complex of Nb_Mo and a nearby H adatom in unsupported monolayer 2H-MoTe2 by DFT-HSE06 (remark: the same atoms are lower as another defect; such sites, shapes and spins missed their lab check) -> d(Nb–H) to the nearest neighbour at q = 0 1.83 Å, atomic charge of Nb by Bader partitioning, total charge 0 1.18 e, d(H–Nb) to the nearest neighbour at q = 0 1.83 Å, atomic charge of H by Bader partitioning, total charge 0 -0.24 e, d(Nb–Te) to the nearest neighbour at q = -1 2.73 Å, atomic charge of Nb by Bader partitioning, total charge -1 1.18 e
[Ni(NO3)3(H2O)3]⁻ anion in water, octahedral, triplet, ligand bound by 3 O; ligand, in any protonation state: nitrate by B3LYP-D4/C-PCM with no outer waters -> largest harmonic wavenumber 3795 cm-1
α-cristobalite SiO2(101) with 4.9 single silanols per nm², reaction O-Zr(C5H5)(NMe2)2* → O-Zr(C5H5)(NMeCH2)* + HNMe2 (hydrogen transfer between ligands; following O-H* + ZrCp(NMe2)3 → O-Zr(C5H5)(NMe2)2* + HNMe2; the grafted Zr is bonded to one O of the surface), 1.63 nm² cell by r2SCAN+rVV10 -> Bader partial charge of the reacting zirconium atom at the transition state 2.34 e, Bader partial charge of the reacting carbon atom at the transition state -0.04 e, Bader partial charge of the reacting hydrogen atom at the transition state 0.33 e, Bader partial charge of the reacting nitrogen atom at the transition state -1.23 e
monoclinic HfO2 (P21/c), O(i)–H(i) pair, charge +1, on the O site with 3 Hf at 2.04 to 2.14 Å, atom: O with 1 O at 1.50 Å and 3 Hf at 2.20 to 2.21 Å, bonded to the defect's own O by PBEsol ΔSCF on r2SCAN geometries (remark: such values missed their lab check; less sure, as charge may have moved towards the hole) -> O 1s core-level shift relative to the same site in the perfect crystal 2.76 eV, O 1s core-level binding energy shift relative to the average over O sites in the perfect crystal 2.52 eV
gaseous Ir(OH)2, name: dihydroxoiridium by ωB97M-V//ωB97X-D3(BJ) (remark: not checked against measurements) -> anion VDE 2.04 eV
an isolated pair of neutral Sb and Tl atoms, lowest electronic state found, head-on collision, by centre-of-mass energy by scalar-relativistic LDA (remark: not checked against measurements; lacks spin-orbit coupling, which matters here) -> apsis of the collision at 1 eV 2.074 Å, apsis of the collision at 3 eV 1.964 Å, apsis of the collision at 10 eV 1.774 Å, apsis of the collision at 30 eV 1.548 Å, apsis of the collision at 100 eV 1.278 Å
hexagonal La2O3 (P-3m1), Sn on La's site, in its lowest form at each charge by DFT-r2SCAN (remark: not checked against measurements) -> trap level Et − Ev (+/−) 2.24 eV, pressure coefficient of ε(+1/-1) − EV 10 meV/GPa, pressure coefficient of the depth of the (+1/-1) charge transition level below the conduction band edge -8 meV/GPa
alpha-Al2O3 (R-3c), Mg on Al's site next to a vacancy of O, charge 0, spin 1/2, about C1 symmetry, nucleus: Al with 5 O at 1.84 to 1.96 Å, with the most spin by DD-PBE0 on HSE06 geometries -> e²qQ/h of ²⁷Al 5.85 MHz, Voronoi spin population of the atom 0.255 electrons
MoCl5 on Si(100)(2×1) with a single OH and a single H on each dimer, the OH groups aligned on one side of the row, molecular adsorption, coverage 0.85 nm⁻² by r2SCAN+rVV10 (remark: the gap nearly closes, so it's sensitive to the cell and method) -> Bader charge on the adsorbate (net, positive for electron loss) -0.34 e, adsorbate-induced shift of the vacuum level 1.06 eV, unsigned net spin moment of the adsorbate by Hirshfeld population analysis 1.22 μ_B
free-standing (111) slab of nonpolar orthorhombic (Pbcn) Hf0.5Zr0.5O2 with 4 cation layers, indices in the a, b, c = 4.9, 5.7, 5.2 Å setting, Hf/Zr alternating plane by plane, adsorbate-free by PBEsol on r2SCAN+rVV10 geometries (remark: not checked against measurements; it may have no barrier to the lower form; only metastable) -> γ_surf (mean of both faces) 1.30 J m-2, ΔE_tot w.r.t. the bulk P21/c phase 637.6 meV per cation, absolute difference in E_vac between the top and bottom surfaces 0.11 eV
the reaction TiBr4* + AlCl2* → AlBrCl2* + TiBr3* on Al-terminated Al3Ti(110) by rev-vdW-DF2 (remark: this method missed its lab check; the program warned about an electronic state) -> transition-state energy relative to the separately adsorbed reactants 0.25 eV
the Σ25 (430)[001] symmetric tilt grain boundary in CsCl-type NiAl by r2SCAN + Landauer transport (remark: this method missed its lab check on pure metals' clean boundaries; may depend on the cell's size) -> Sharvin-corrected specific resistance 0.468 fΩ m², average reflection probability R 32.5 %, Landauer conductance divided by cross-sectional area 0.6938 ×10¹⁵ S/m²